Simulation summary

| Formula | Space group | System | Method | Remark | Result |
|---|---|---|---|---|---|
| CH2C(C)C(CH)CH2 + O → CH2C(C)C(C)CH2 + OH reaction with all species adsorbed on Ru(10-15) | - | - | rev-vdW-DF2 | not checked against measurements | reaction energy (each species adsorbed separately) -0.04 eV |
| the aqueous cleavage of the Si-O bond of Si(OSiH3)3-OH (a cluster model of SiO2) by HF2⁻ with NH4⁺ | - | 3 further explicit waters, etchant at 1 mol/L, its parts already together, associative path | r2SCAN-D4/SMD//B3LYP-D4 | this method missed its lab check; the change with temperature is unreliable | log10 of the Eyring rate per bond in s⁻¹ (80 °C, 1 mol/L of preassociated etchant) 4.1 |
| β-silicon nitride | - | point defect Ca(Si), charge -2 | GGA-PBEsol | its small supercell probably lowers the symmetry | on-site force constant of Ca (softest direction) 14.1 eV/Å²; on-site force constant of Ca (intermediate direction) 17.9 eV/Å²; on-site force constant of Ca (stiffest direction) 23.1 eV/Å² |
| hydroxylated (101) face of α-cristobalite (SiO2) bearing 4.9 Q³ silanols per nm² | - | etch step (*O)2HfF2 + HCl(g) → (*O)HfClF2···*OH (HCl adding across the Hf-O back bond; once the site has reacted with 1 HF; Hf in place of the reacting Si atom; the site also has a dative bond to *OH), 1.63 nm² cell | r2SCAN+rVV10 | not checked against measurements | adsorption energy before reaction (negative if bound) -0.46 eV; reaction energy (from the separated reactants to the product) -0.61 eV; reaction energy (from the separated reactants to the product, at the best site found) -0.74 eV |
| zinc-blende indium arsenide | - | point defect F(As), charge +2, F relaxed off the site, no free-carrier scattering, 1e20 defects/cm³ | PBEsol (partly with r2SCAN force constants) + T-matrix and Boltzmann transport | the same calculation in r2SCAN missed its lab check on dopants that give free carriers; the defect's scattering is probably a little low; the host's gap nearly or wholly closes in this functional; rough, as a distortion around the defect is nearly unstable | lattice thermal conductivity at 300 K (with only the defect's force-constant change) 7.11 W/(m K) |
| polar Pca2₁ phase of Hf0.5Zr0.5O2 with 6.25 cat.% Sc and compensating vacancies on 1.56% of O sites | - | (001) film at -2% biaxial strain, one quasi-random Hf15Zr15Sc2O63 cell, single domain, axis 1 the long one and 3 along the polarization as counted from fluorite | DFT-LDA | not checked against measurements | elastic constant C44 85 GPa; elastic constant C55 97 GPa; elastic constant C66 138 GPa |
| OH-terminated amorphous InGaZnO4 (6.9 OH nm⁻²) | - | Si atom (in Cl5Si2; bonded to 3 Cl and Si) of the adsorbed product of the step O-H* + Si2Cl6 → O-Si(SiCl3)Cl2* + HCl (SiCl3 = trichlorosilyl), coverage 0.86 per nm² | r2SCAN on r2SCAN+rVV10 geometries | one small patch, and a learned potential made the glass; the surface is metastable, as it has a lower form; the product may have lower forms | Bader charge of Si (ground state) 2.10 e; Bader charge of Si (with the core hole, counting its charge) 1.37 e; adsorbate's gain of Bader electrons with the core hole (which overstates the charge transfer) 0.13 |
| monoclinic hafnium oxide | - | point defect As(O), on the O site with 4 Hf neighbours at a mean 2.20 Å, net spin 1 μB at charge +4 and 0 μB at charge +3 | r²SCAN | it has rearranged away from the named sites; one charge is never the lowest (negative U); such values missed their lab check | relaxation energy (charge +4, from the geometry of charge +3) 0.81 eV; Huang Rhys factor (charge +4, from the geometry of charge +3) 22; effective phonon energy (charge +4, along the +4/+3 configuration coordinate) 28 meV; relaxation energy (charge +3, from the geometry of charge +4) 0.87 eV; Huang Rhys factor (charge +3, from the geometry of charge +4) 23; effective phonon energy (charge +3, along the +4/+3 configuration coordinate) 29 meV |
| breakdown of SiI3CH2CHCH2 already adsorbed on Co/Si-terminated CoSi(100) into CH2CHCH2* and SiI3* | - | - | rev-vdW-DF2 | this method missed its lab check; a lower path, on which other bonds change too, may exist | activation barrier from the adsorbed reactant 1.06 eV; energy of the transition state relative to the gas-phase reactant -1.34 eV |
| amorphous In-Ga oxide (In:Ga = 3:1) | - | O atom (bonded to 4 In; to 3 In without the defect; 2.70 Å from the defect) at an O vacancy holding one H (charge +1; as H on metal; the missing O was bonded to 3 In; nearest metals In at 2.0 Å, In at 2.1 Å, In at 2.2 Å, In at 3.7 Å and In at 3.7 Å) | r²SCAN | not checked against measurements; a learned potential made the glass; without the cell's charged background, about 0.2 eV higher per unit of positive charge; with the core hole its sign may differ | initial-state O 1s binding-energy shift (relative to its element's mean in the defect-free film) 0.32 eV; initial-state O 1s binding-energy shift (relative to the same atom without the defect) 0.36 eV |
| the gas-phase dissociative electron attachment e⁻ + AlMe2 → AlMe + CH3⁻ | - | - | r2SCAN-D4//ωB97X-D3(BJ) | not checked against measurements | thermochemical threshold energy at 0 K 2.13 eV |
| bare (110)-oriented surface of rutile-structured TiO2 | - | surface O atom (bonded to 3 Ti; 2.5 Å below the surface's top heavy atom; one of 6 alike) | r2SCAN+rVV10 | - | shortest bond length O-Ti 1.84 Å; longest bond length O-Ti 2.10 Å |
| pristine W(110) | - | reaction [C5H7O2]* + HfCl4 → Cl* + [C5H7O2]HfCl3* at a full inhibitor layer of acetylacetone (enol) (bound by Hacac → C5H7O2* + ½ H2; 2.7 per nm²), 1.48 nm² cell | r2SCAN+rVV10 | not checked against measurements; a higher saddle may lie on the way; an unconfirmed saddle | transition-state energy (relative to the separated reactants) 0.50 eV; activation barrier (from the adsorbed state) 0.91 eV |
| an O vacancy near the interface of Al2O3 on 4H-SiC(0001) | - | 0.8 Å into the amorphous Al2O3 from interface 1, the Si face, (0001), of 4H-SiC against Al2O3, at a site bonded to 1 Al + 1 Si | HSE | one site in one model; a metastable level; a lower structure may be missing; this method missed its lab check | transition level above valence band of 4H-SiC (+2/+1) 1.21 eV; transition level below conduction band of 4H-SiC (+2/+1) 1.93 eV; transition level above valence band of amorphous Al2O3 (+2/+1) 2.90 eV; transition level below conduction band of amorphous Al2O3 (+2/+1) 2.54 eV |
| surface reaction BCl2_ads → BCl_ads + Cl_ads on Mo(110) with 23.2 × 10¹⁴ cm⁻² of preadsorbed B | - | 1.12 nm² cell | optB88-vdW//rev-vdW-DF2 | the same calculation in rev-vdW-DF2 missed its lab check on clean surfaces' barriers | activation barrier from the adsorbed reactant 0.29 eV; reverse activation barrier from the separately adsorbed products 0.91 eV; energy of the transition state less that on the clean surface, both relative to the gas 0.71 eV |
| gas-phase abstraction Ru(EtCp)2 + H → Ru(cyclo[C(CHCH3)CHCHCHCH])(EtCp) + H2 | - | - | ωB97X-D3(BJ) | - | Hirshfeld charge on the Ru in the first product 0.30 e; H-H distance (new bond in the second product) 0.76 Å; H-H Mayer bond order (new bond in the second product) 1.00 |
| niobium | #229 | vacancy-assisted diffusion of substitutional Mo on Nb sites, path: the lowest for long-range travel | r²SCAN | a rival form or path lies close; an unconfirmed saddle; the same calculation in PBEsol missed its lab check | lowest principal value of the saddle's elastic dipole less the ground state's orientation average (positive if it expands the crystal) -5.2 eV; middle principal value of the saddle's elastic dipole less the ground state's orientation average (positive if it expands the crystal) 2.3 eV; highest principal value of the saddle's elastic dipole less the ground state's orientation average (positive if it expands the crystal) 2.3 eV |
| the reaction N(CH3)3* → CH3N(CH2)CH3* + H* on Ni-terminated δ-Ni2Si(100) (axes b < a < c) | - | - | harmonic transition-state theory on RPBE//rev-vdW-DF2 | - | log10 of the forward rate constant in s⁻¹ (200 °C) 0.8; log10 of the forward rate constant in s⁻¹ (300 °C) 2.8; log10 of the forward rate constant in s⁻¹ (400 °C) 4.2; log10 of the backward rate constant in s⁻¹ (300 °C, per site at unit coverages) 6.8; log10 of the reaction probability per collision from the gas (300 °C) -9.7 |
| otherwise H-saturated Si(111) surface | - | band of the bend of SiH bonded to three Si (6 modes per cell) at the reacting site after the step SiH2Cl2(g) → SiHCl2* + H* (at two neighbouring top atoms (bare Si and bare Si)), 1.2 nm² cell | GGA-PBEsol | not checked against measurements; the product may have lower forms; rough, from few k-points | infrared intensity (per cell, summed over both in-plane directions) 1900 km/mol |
| the reaction Hacac* → acac* + H* on Ru/Si-terminated CsCl-type RuSi(110) | - | Hacac: acetylacetone (enol), acac: acetylacetonate | rev-vdW-DF2 | not checked against measurements | reaction energy (each species adsorbed separately) -0.11 eV |
| thermal ALD of TiSi2 on Si-terminated C54 TiSi2(111) using Ti(CH3CH(CH3)O)4 followed by SiH3CH3 | - | doses: 10 Pa for 2 s then 100 Pa for 10 s, with 5 s purges | a mean-field microkinetic model on RPBE//rev-vdW-DF2 (worse than guessing on published processes) | this model missed its lab check; the model has no sink for the precursor's carbon, so any that stays limits growth; saturation is unsure, as dense layers rebuild the surface; no growth of TiSi2, with solid C favoured; that may be false, as this functional puts deposition too far uphill | net Si growth per cycle (200 °C) 0.00 atoms/nm²; net Ti growth per cycle (200 °C) 0.00 atoms/nm²; net Si growth per cycle (300 °C) 0.00 atoms/nm²; net Ti growth per cycle (300 °C) 0.00 atoms/nm²; net Si growth per cycle (400 °C) 0.00 atoms/nm²; net Ti growth per cycle (400 °C) 0.00 atoms/nm² |
| amorphous In-Ga oxide (In:Ga = 1:5) | - | Ga atom (bonded to 5 O; 3.75 Å from the defect) at an O vacancy (charge +2; the missing O was bonded to 1 In and 3 Ga; nearest metals In at 2.0 Å, Ga at 2.2 Å, Ga at 2.4 Å, Ga at 2.8 Å and Ga at 3.3 Å) | LAK on r2SCAN geometries | such values missed their lab check; a learned potential made the glass; includes a lasting rearrangement of the glass | quadrupole coupling C_Q of ⁷¹Ga -21.9 MHz |
| single Ti adatom on D022-Al3Ti(101) with Al termination | - | ideal cut, lowest-energy termination | GGA-PBEsol | the same calculation in r2SCAN missed its lab check on pure metals' adatoms; its lowest form is Ti on Al's site plus Al adatom; a lower path may exist; may include the magnetism of the slab's underside; uses lower magnetic states in which it wasn't relaxed | migration barrier (across [010]) 1.63 eV; activation energy of diffusion, formation plus migration (across [010], stoichiometric crystal at 300 °C) 3.13 eV; saddle-point energy relative to the unreconstructed defect (across [010]) 1.13 eV |
| amorphous In-Ga-Zn-O (In:Ga:Zn = 3:1:1) | - | In atom (neighbours O at 2.10, 2.11, 2.21, 2.23 and 2.36 Å; nearest metal Ga at 3.10 Å; 1.71 Å from the defect) at an O vacancy (charge +1; the missing O was bonded to 2 In and 1 Ga; nearest metals In at 1.7 Å, Ga at 2.0 Å, In at 2.3 Å, In at 3.0 Å and In at 3.4 Å) | LAK on r2SCAN geometries | not checked against measurements; a learned potential made the glass; it may ionize in a larger cell; the isotropic part lacks core polarization; this form is never the stable one in HSE06 | isotropic ¹¹⁵In hyperfine coupling 1511 MHz; principal ¹¹⁵In hyperfine value (smallest in size) 1461 MHz; principal ¹¹⁵In hyperfine value (middle in size) 1464 MHz; principal ¹¹⁵In hyperfine value (largest in size) 1608 MHz |